First-principles data

According to r2SCAN+rVV10//rev-vdW-DF2, the decomposition of surface-bound SiCl3CH3 to surface-bound CH3 and SiCl3 on silicon-terminated C54-TiSi2(111) (remark: not checked against measurements) has a ΔE of reaction with adsorbates at infinite separation of -0.11 eV.
At the ωB97M-V//ωB97X-D3(BJ) level, the gas-phase dissociative ionization e⁻ + tBuNHNH2 → NHtBu⁺ (rearranged) + NH2 + 2 e⁻ (parent molecule: tert-butylhydrazine) shows a thermochemical onset at 0 K of 7.65 eV.
According to r2SCAN+rVV10, a free-standing (100) slab of monoclinic (P21/c) Hf0.5Zr0.5O2 with 8 cation layers (Hf and Zr in alternate planes, bare) (remark: not checked against measurements) has an out-of-plane distance between metal-ion layers 1 and 2, numbered from each free surface and averaged over the two of 2.204 Å, an out-of-plane distance between metal-ion layers 2 and 3, numbered from each free surface and averaged over the two of 2.798 Å, an out-of-plane distance between metal-ion layers 3 and 4, numbered from each free surface and averaged over the two of 2.248 Å and an out-of-plane distance between metal-ion layers 4 and 5, numbered from each free surface and averaged over the two of 2.794 Å.
According to transition-state theory on optB88-vdW//r2SCAN+rVV10, the reaction O-H* + HfCp(NMe2)3 → O-Hf(C5H5)(NMe2)2* + HNMe2 (HfCp(NMe2)3 = (cyclopentadienyl)tris(dimethylamido)hafnium) at a full inhibitor layer of butanoic acid (bound by nPrCOOH + OH* → C4H7O2* + H2O; 3.4 per nm²), less one molecule per cell, on amorphous SiO2 film surface with an areal OH density of 4.1/nm² (1.45 nm² cell, gas at 10 Pa) (remark: not checked against measurements; from a constrained structure, not a true saddle; one patch of a glass that a learned potential made; the slab has a lower form; with estimated vibrations) has a decadic logarithm of the rate coefficient in s⁻¹ for reaction out of the adsorbed state at 250 °C of 11.4, a log10(k_rev/s⁻¹) at 250 °C of 6.1 and a log10 of the reaction probability per surface collision at 250 °C of 0.0.
According to RPBE on r2SCAN+rVV10 geometries, lone tantalum adatom on suspended monolayer 1H-WSe2 with one oxygen dopant replacing an Se atom of the upper face (remark: the same calculation in r2SCAN+rVV10 missed its lab check; the highest hop lies on one face, not in the crossing) has a penetration transition-state energy vs. free atom of -0.68 eV and a saddle-point energy for permeation through the sheet, relative to an adatom on the pristine sheet of 0.51 eV.
At the r2SCAN+rVV10//rev-vdW-DF2 level, the TaN(10-11) surface reaction Ta(NH)Br3* → TaNBr3* + H* (ε phase, N-terminated slab) (remark: this method puts whole depositions too far uphill) shows a ΔE of reaction with adsorbates at infinite separation of -1.22 eV.
At the B2GP-PLYP-D3(BJ)//ωB97X-D3(BJ) level, the gas-phase dissociation RuCpEt(CO) → RuEt(CO) + Cp (remark: not checked against measurements) shows a D_0 of 4.42 eV.
At the DD-PBE0 level, interstitial H in amorphous In-Ga-Zn oxide (In:Ga:Zn = 3:2:1) (174-atom sample no. 4) (remark: a learned potential made the glass; the activation energy is too high, to judge by measurements) shows a long-range migration enthalpy E_m from the ground-state site, q = +1 of 1.32 eV.
At the RPBE on rescaled r2SCAN geometries (VASP) level, Ta on Ru's site at the intrinsic stacking fault on (111) in Ru (space group Fm-3m) (remark: not checked against measurements) shows a segregation energy at the site closest to the fault plane (negative = bound) of 0.205 eV and a minimum segregation energy among sites near the fault, negative if attractive of -0.044 eV.
According to optB88-vdW//rev-vdW-DF2, the (102) facet of platinum silicide (PtSi) (space group Pnma) (outer planes as cut: Pt/Si/Pt/Pt at depths of 0.0/0.1/0.7/1.3 Å, axes: 5.7 × 3.6 × 6.0 Å) (remark: not checked against measurements) has a surface formation energy (at mid-range chemical potentials) of 2.07 J/m2.
At the r2SCAN-D4/SMD//B3LYP-D4 with no outer waters level, the aqueous conversion of [InCl5(H2O)]²⁻ (octahedral, singlet) to [InCl5]²⁻ (trigonal bipyramidal, singlet) (balanced by liquid water) (remark: not checked against measurements) shows a change in standard Gibbs free energy at 25 °C of -5.2 kJ/mol.
According to r2SCAN+rVV10, S substituting for Co at the coincidence interface of Si-terminated CoSi2(111) with two sheets of graphene (substituting for Co 0.9 Å from the interface plane, one solute atom per 1.10 nm², matched at 3:7 surface cells, rotated by 10.9°, graphene strained by 0.1% and 0.1%) (remark: not checked against measurements; an idealized interface, with no sites tried inside the graphene; the solute relaxes over 1 Å off that site) has a segregation energy from substitutional solution in the CoSi2 bulk (negative when the solute is bound) of -1.80 eV.